DFT results

[MACE-MPA-0 (machine-learned potential)] AlLi2Pd in F-43m: min. optical phonon freq. at Γ (imag. as negative) = 194.0 cm-1
[GFN1-xTB (tight binding)] wurtzite CuCl in P63mc, +3% biaxial strain in the (0001) plane: min. optical phonon freq. at Γ (imag. as negative) = 49.37 cm-1